First-principles data

DFT (PBEsol) gives a Na(Ta) center in CuAl2-type Ta2Ni (1 in 16) an energy of substitution of 3.4 eV.
DFT (PBEsol) predicts that a K(Ca) center in CaGe2O5 [Pbam] (1 in 4) has an energy of substitution of 6.1 eV.
SevenNet-l3i5+D3(BJ) (machine-learned potential) gives a F(O) center (2-fold site) in CuSO3 [C2/m] (1 in 18) an energy of substitution of -0.7 eV.
DFT (PBEsol) gives Cr substituting for V in Ta2V3Mo [R-3m] (1 in 12) an energy of substitution of 0.0 eV.
DFT (PBEsol) gives an As(Sn) center (next to 6 Ag and 6 Sn) in Pd4Ag5Sn3 [P3m1] (1 in 12) (remark: doubtful) an energy of substitution of -0.1 eV.
DFT (LDA) gives a N(Te) center in V2Te [P4/nmm] (1 in 8) (remark: doubtful: it includes the strain energy of another functional's geometry) an energy of substitution of -2.1 eV.
hybrid DFT (HSE06) gives a Ru(Cu) center in stannite Cu2HgSnSe4 (1 in 8) (remark: doubtful: it includes the strain energy of another functional's geometry) an energy of substitution of 2.7 eV.
SG4 predicts that Cd substituting for Al (3-fold site) in YAl3C3 [P63/mmc] (1 in 24) has an energy of substitution of 3.9 eV.
DFT (LDA) gives a Pb(Al) center in SrScPd2Al [I-4m2] (1 in 5) (remark: doubtful: it includes the strain energy of another functional's geometry) an energy of substitution of 0.5 eV.
r²SCAN+rVV10 predicts that a Sn(Pt) center in L1₁-ordered PtCu (1 in 16) has an energy of substitution of 0.2 eV.
r²SCAN+SOC predicts that a B(Si) center (site 4 of 4) in PtSi4P4 [P1] (1 in 16) (remark: doubtful: it includes the strain energy of another functional's geometry) has an energy of substitution of 0.6 eV.
WC predicts that an In(Al) center in Ba2Pd6AlAs [R-3m] (1 in 4) (remark: doubtful: it includes the strain energy of another functional's geometry) has an energy of substitution of 0.9 eV.
rVV10 gives O substituting for S (site 2 of 3) in In6TeS3Se2 [P3m1] (1 in 9) an energy of substitution of -0.7 eV.
hybrid DFT (HSE06) gives a Si(N) center in CsC2N2I3 [Pmmn] (1 in 8) (remark: doubtful: it includes the strain energy of another functional's geometry) an energy of substitution of 4.1 eV.
DFT (r2SCAN) predicts that a Cr(Al) center in MoSi2-type Au2Al (1 in 9) has an energy of substitution of 0.6 eV.
r²SCAN+SOC predicts that I substituting for Te in Sr2TeH2 [I4/mmm] (1 in 9) has an energy of substitution of 1.0 eV.
rev-vdW-DF2 gives Sn substituting for Ti in L12 TiAl3 [Pm-3m] (1 in 8) (remark: doubtful: it includes the strain energy of another functional's geometry) an energy of substitution of 3.1 eV.
DFT (r2SCAN) predicts that a Ge(Al) center in Ga2AlAsSe3 [Cm] (1 in 6) (remark: doubtful) has an energy of substitution of 2.5 eV.
r²SCAN+D3(BJ)-ATM predicts that vanadium substituting for Pd in TaPd2 [Immm] (1 in 18) has an energy of substitution of 1.4 eV.
r²SCAN-L gives a Zn(Ga) center in In2GaAlSb4 [P-4m2] (1 in 4) (remark: doubtful: it includes the strain energy of another functional's geometry) an energy of substitution of 0.5 eV.
DFT (PBEsol) gives W substituting for Ta in TaNi2Al5 [I4/mmm] (1 in 5) an energy of substitution of 1.1 eV.
DFT (r2SCAN) gives Cu substituting for Ir in Ir4Ni [C2/m] (1 in 24) an energy of substitution of 0.3 eV.
PET-OMAD-S (machine-learned potential) gives a Zn(Al) center (site 1 of 4) in SrLa3Al8 [P3m1] (1 in 24) an energy of substitution of 0.0 eV.
r²SCAN+rVV10 predicts that a Bi(S) center in tellurium disulfide [C2] (1 in 16) (remark: doubtful: it includes the strain energy of another functional's geometry) has an energy of substitution of 0.4 eV.
hybrid DFT (HSE06) predicts that As substituting for P (3-fold site) in Ba3Cu4P4 [P-3m1] (1 in 12) has an energy of substitution of -0.1 eV.
DFT (r2SCAN) predicts that Lu substituting for V in scheelite-type ScVO4 [I41/a] (1 in 8) has an energy of substitution of 2.6 eV.
DFT (r2SCAN) gives a Mo(V) center in Ca2VIr3 [P63/mmc] (1 in 6) an energy of substitution of 0.5 eV.
DFT (r2SCAN) gives Li substituting for Cu in Sc2Rh5CuB2 [P4/mbm] (1 in 4) an energy of substitution of -0.3 eV.
hybrid DFT (HSE06) predicts that a Ni(Mg) center in wolframite-type magnesium tungstate (1 in 8) has an energy of substitution of 3.0 eV.
rev-vdW-DF2 gives a Se(Ge) center in Zr3GeO8 [I-42m] (1 in 4) (remark: doubtful: it includes the strain energy of another functional's geometry) an energy of substitution of 4.6 eV.
DFT (PBEsol) predicts that a Cu(Nb) center in lithium niobite [P63/mmc] (1 in 8) has an energy of substitution of 5.1 eV.
r²SCAN+SOC predicts that a Pb(In) center (8-fold site) in InAlAs2 [Amm2] (1 in 12) (remark: doubtful: it includes the strain energy of another functional's geometry) has an energy of substitution of 0.2 eV.